Simulation summary

Within r²SCAN+U, cubic Ba$_{2}$FeUO$_{6}$ (No. 225) is found to have a highest NQR line (O) of 0.435 MHz.
CsLiTiCl6 (P312) was studied in r²SCAN+rVV10, where its highest NQR line (Cl) equals 8.46 MHz.
Within r²SCAN+U, cubic Sr$_{2}$FeRhO$_{6}$ (No. 225) is found to have a highest NQR line (O) of 1.75 MHz.
Within r²SCAN, cubic barium samarium niobate (No. 225) is found to have a highest NQR line (O) of 0.319 MHz.
Within r²SCAN+U, SrCu3Ti4O12 (Im-3) is found to have a highest NQR line (O) of 0.645 MHz.
cubic Cs$_{2}$NaUCl$_{6}$ (No. 225) was studied in r²SCAN+U, where its highest NQR line (Cl) equals 2.39 MHz.
Rb2CdGeCl6 (Fm-3m) was studied in r²SCAN+rVV10, where its highest NQR line (Cl) equals 11.9 MHz.
cubic Ba$_{2}$PrSbO$_{6}$ (No. 225) was studied in r²SCAN, where its highest NQR line (O) equals 1.04 MHz.
tetragonal BaSr$_{2}$CaCu (No. 123) was studied in r²SCAN, where its highest NQR line (Cu) equals 0.486 MHz.
Rb2AgLuCl6 (Fm-3m) was studied in r²SCAN+rVV10, where its highest NQR line (Cl) equals 5.82 MHz.
Within r²SCAN+rVV10, cubic Fr$_{2}$AgInBr$_{6}$ (No. 225) is found to have a highest NQR line (Br) of 119 MHz.
cubic Ba$_{2}$LaAuO$_{6}$ (No. 225) was studied in r²SCAN, where its highest NQR line (O) equals 2.55 MHz.
Within r²SCAN+U, cubic SrLaFeTiO$_{6}$ (No. 216) is found to have a highest NQR line (Ti) of 0.053 MHz, a field gradient Vzz (O) of -2.57 ×10²¹ V/m², a field gradient's asymmetry (O) of 0.32, a quadrupole coupling size (O) of 1.59 MHz and a highest NQR line (O) of 0.468 MHz.
Within r²SCAN, Ra2ScNbO6 (Fm-3m) is found to have a highest NQR line (O) of 0.196 MHz.
Within r²SCAN+rVV10, Li2CeBr6 (P-31m) is found to have a highest NQR line (Br) of 20.6 MHz.
Within r²SCAN+rVV10, cubic Y$_{2}$SnS$_{4}$ (No. 227) is found to have a highest NQR line (S) of 3.48 MHz.
cubic Ra$_{2}$ScTaO$_{6}$ (No. 225) was studied in r²SCAN, where its highest NQR line (O) equals 0.258 MHz.
Within r²SCAN+rVV10, cubic Rb$_{2}$CuScCl$_{6}$ (No. 225) is found to have a highest NQR line (Cl) of 7.91 MHz.
cubic Tl$_{3}$TaS$_{4}$ (No. 217) was studied in r²SCAN+rVV10, where its highest NQR line (S) equals 2.00 MHz.
Within r²SCAN+rVV10, cubic Cs$_{2}$YCuBr$_{6}$ (No. 225) is found to have a highest NQR line (Br) of 55.4 MHz.
trigonal LiAcIr$_{2}$Ga$_{2}$ (No. 164) was studied in r²SCAN, where its highest NQR line (Ga) equals 12.3 MHz.
cubic Sr$_{4}$CaB$_{3}$N$_{6}$ (No. 229) was studied in r²SCAN, where its highest NQR line (N) equals 0.331 MHz.
cubic Sr$_{2}$AlVO$_{6}$ (No. 225) was studied in r²SCAN, where its highest NQR line (O) equals 0.816 MHz.
Within r²SCAN, cubic Sr$_{2}$TiIrO$_{6}$ (No. 225) is found to have a highest NQR line (O) of 1.50 MHz.
Within r²SCAN, cubic Ba$_{2}$SrRuO$_{6}$ (No. 225) is found to have a highest NQR line (O) of 0.550 MHz.
cubic SrNi$_{3}$Ti$_{4}$O$_{12}$ (No. 204) was studied in r²SCAN+U, where its highest NQR line (O) equals 0.426 MHz.
Fr2AgGaCl6 (Fm-3m) was studied in r²SCAN+rVV10, where its highest NQR line (Cl) equals 16.3 MHz.
hexagonal Zr$_{4}$PN$_{2}$S (No. 187) was studied in r²SCAN, where its highest NQR line (S) equals 2.69 MHz.
cubic KCaRhH$_{6}$ (No. 216) was studied in r²SCAN, where its highest NQR line (H) equals 0.051 MHz.
cubic Ag$_{3}$HfS$_{4}$ (No. 215) was studied in r²SCAN+rVV10, where its highest NQR line (S) equals 7.59 MHz.
cubic Tl$_{4}$CaMn$_{3}$F$_{12}$ (No. 229) was studied in r²SCAN+U, where its highest NQR line (Mn) equals 4.80 MHz.
Within r²SCAN+rVV10, cubic Tl$_{3}$NbS$_{4}$ (No. 217) is found to have a highest NQR line (S) of 1.95 MHz.